Simulation summary

* Cu$_2$SrO$_2$ (space group I4$_1$/amd): DFT-r2SCAN shear modulus 29 GPa, Young's modulus 79 GPa
* Fe2Co2Al7 (space group C2/m): DFT-r2SCAN net moment 0.46 μB/atom
* InZn$_2$AgTe$_4$ (space group I$\bar{4}$): r²SCAN+rVV10 net moment 0.00 μB/atom
* LiNa$_3$S$_4$ (space group P$\bar{6}$m2), (11$\bar{2}$0)-oriented surface: r²SCAN+rVV10 surface energy 0.49 J/m2
* orthorhombic nickel orthoarsenate, (110)-oriented surface: r²SCAN+U surface energy 1.22 J/m2
* InAsO$_3$ (space group R3m), (21$\bar{3}$1)-oriented surface: DFT-r2SCAN surface energy 0.87 J/m2
* VFe4Co (space group P4/mmm): DFT-r2SCAN volume 11.8 Å³/atom
* CuCoMnGe$_2$ (space group Pmma): PBEsol+DMFT at 600 K with a fixed double counting magnetic ions' share of the states at the poorer edge of the gap by DMFT, taken as 0 if there is no gap or a wide band sets it 0.00 %
* MnTa$_3$B$_3$ (space group Cmcm): DFT-r2SCAN energy of formation -0.73 eV/atom
* Be$_{15}$Ni$_2$Ta$_2$ (space group R$\bar{3}$m): DFT-r2SCAN shear modulus 148 GPa, Young's modulus 340 GPa
* Pt$_2$Li$_2$H$_5$ (space group Imma): DFT-HSE06 calculated band gap 0.00 eV
* TaZrAlO$_6$ (space group P4$_2$nm), (110)-oriented surface: DFT-r2SCAN ionization energy 7.65 eV
* V3Co20B6 (space group Fm-3m): DFT-r2SCAN density 8.30 g/cm³, energy above competing phases 65 meV/atom, cohesive energy 5.21 eV/atom, states at Fermi level 0.79 per eV per atom
* Bi$_4$SnPo$_7$ (space group P$\bar{3}$m1): r²SCAN+rVV10 volume 36.3 Å³/atom
* CdSc2O4 (space group Fd-3m): DFT-r2SCAN bulk modulus 156 GPa
* Ba$_8$Sb$_4$H$_2$O (space group I4/mmm): DFT-HSE06 calculated least direct gap 1.18 eV
* Cd$_3$Gd (space group P6$_3$/mmc): DFT-r2SCAN bulk modulus 61 GPa
* BeSiAsP (space group Cc): DFT-r2SCAN density 3.34 g/cm³, energy above competing phases 4 meV/atom, cohesive energy 4.05 eV/atom
* Ge2Te3 (space group P-31m): DFT-HSE06 calculated band gap 0.00 eV
* Sn$_2$Co$_6$B (space group Fm$\bar{3}$m): DFT-r2SCAN volume 11.8 Å³/atom
* calcium monoaluminate (space group P2$_1$/c): diffusion Monte Carlo on cohesion (with LDA's fixed nodes, against r²SCAN) correction by diffusion Monte Carlo to the cohesive energy -0.01 eV per atom
* trimanganese carbide (space group Pnma): DFT-r2SCAN density 6.84 g/cm³, energy above competing phases 98 meV/atom, cohesive energy 4.30 eV/atom, states at Fermi level 0.54 per eV per atom; vs measured: density = 7.53 g/cm³ (X-ray)
* La5AgS8 (space group I-4): HSE06 with spin-orbit coupling excess of the least direct gap over the band gap by HSE06 with spin-orbit coupling 0.31 eV, narrowing of HSE06's band gap by spin-orbit coupling 0.01 eV
* Nb3Te2 (space group I4/mmm): r²SCAN+rVV10 bulk modulus 65 GPa
* IrKO$_3$ (space group Pm$\bar{3}$m): DFT-r2SCAN largest atomic moment 0.78 μB, magnetisation 0.38 T, size of the spin polarisation at Fermi level 1 %, lead of parallel spins over the best other order 6 meV per magnetic atom
* Ga$_2$NiCo (space group Fm$\bar{3}$m): DFT-r2SCAN density 8.94 g/cm³, energy above competing phases 33 meV/atom, cohesive energy 4.05 eV/atom, states at Fermi level 0.23 per eV per atom
* Co$_{15}$Mn$_2$Th$_2$ (space group R$\bar{3}$m): DFT-r2SCAN largest atomic moment 3.48 μB, magnetisation 1.40 T, size of the spin polarisation at Fermi level 51 %, lead of parallel spins over the best other order 40 meV per magnetic atom
* Na2B2Se7 (space group C2/c): DFT-r2SCAN net moment 0.00 μB/atom
* Hf5Ge3 (space group P63/mcm): DFT-PBEsol net moment 0.00 μB/atom
* TaCu2 (space group P6/mmm), (10-11) surface: DFT-r2SCAN surface energy 2.32 J/m2
* Cu$_3$CaGe$_4$O$_{12}$ (space group Im$\bar{3}$): r²SCAN+U calculated least direct gap 2.87 eV
* Si$_3$As$_4$ (space group P$\bar{4}$3m): diffusion Monte Carlo on cohesion (with LDA's fixed nodes) cohesive energy by diffusion Monte Carlo 3.66 eV per atom